Formula & Space group & System & Functional & Remark & Result & lab value \\
\hline
Ba2VInAl2S8 & P-42m & on the lattice of Sr2VInAl2S8 & LDA & - & largest spin moment on one atom 1.727 μB & - \\
BaCrF$_6$ & #166 & AFM, alternating (10$\bar{1}$1) planes & r2SCAN & - & largest spin moment on one atom 2.010 μB & - \\
Li$_2$RuBr$_6$ & #148 & - & r²SCAN+rVV10 & - & largest spin moment on one atom 1.430 μB & - \\
Hf2TiO5 & Cmc21 & at 2 GPa & HSE06 & - & largest spin moment on one atom 1.383 μB & - \\
PdFeOTe & #59 & 90° spin spiral & HSE06 & - & largest spin moment on one atom 3.721 μB & - \\
C$_{16}$H$_{28}$CuN$_2$O$_2$ & #15 & biaxially strained by -0.75% in the (100) plane & Hartree-Fock & - & largest spin moment on one atom 0.930 μB & - \\
ludlockite PbFe$_4$As$_{10}$O$_{22}$ & - & biaxially strained by -1% in the (001) plane & HISS & not the ground state & largest spin moment on one atom 4.270 μB & - \\
MoF$_5$ & #12 & - & HSE06+D3(BJ) & - & largest spin moment on one atom 0.855 μB & - \\
MgMnTeO$_6$ & #149 & at 2 GPa & HSE06 & not the ground state & largest spin moment on one atom 2.898 μB & - \\
EuHCl & #129 & uniaxial strain ∥ [110]: -1% & MVS & - & largest spin moment on one atom 6.624 μB & - \\
ZnVO$_3$ & #148 & - & HSE06 & - & largest spin moment on one atom 1.740 μB & - \\
MnBiO$_4$ & #141 & ++−− spin pattern & PBEsol+SOC & - & largest spin moment on one atom 1.602 μB; largest orbital moment on one atom, in size 0.055 μB; energy relative to the parallel start 1.960 meV per Mn atom & - \\
Mn$_2$RuC$_6$N$_6$ & #162 & - & PBEsol & - & largest spin moment on one atom 4.310 μB & - \\
AgCrTe$_2$ & #8 & - & rMGGAC & not the ground state & largest spin moment on one atom 3.242 μB & - \\
K$_3$FeO$_4$ & #139 & - & PBEsol+SOC & - & largest spin moment on one atom 2.884 μB; largest orbital moment on one atom, in size 0.003 μB & - \\
GdGaO3 & Pm-3m & - & TPSSh & - & largest spin moment on one atom 6.744 μB & - \\
RbFeSe$_2$ & #15 & - & PBEsol+SOC & - & largest spin moment on one atom 2.738 μB; largest orbital moment on one atom, in size 0.070 μB & ordered moment = 2.66 μB (for Fe, moment perpendicular to chain) \\
ZnMnAsO & #129 & parallel spins & HSE06 & - & largest spin moment on one atom 4.234 μB & - \\
Ba$_2$UCuO$_6$ & #87 & - & PBEsol+U & - & largest spin moment on one atom 0.543 μB & - \\
Sr$_3$NiNb$_2$O$_9$ & #164 & - & r2SCAN & - & largest spin moment on one atom 1.671 μB & - \\
Cu$_2$MnZrS$_4$ & #42 & - & PBEsol+U & - & largest spin moment on one atom 4.446 μB & - \\
ErSBr & #59 & - & LDA+U & - & largest spin moment on one atom 2.942 μB & - \\
CoPtBr$_6$ & #12 & spin-polarized, FM & PBEsol+SOC & - & largest spin moment on one atom 2.371 μB; largest orbital moment on one atom, in size 0.246 μB & - \\
TiVO$_4$ & #26 & +1.5% (001) biaxial strain, out-of-plane dimension fixed & HSE03 & - & largest spin moment on one atom 1.049 μB & - \\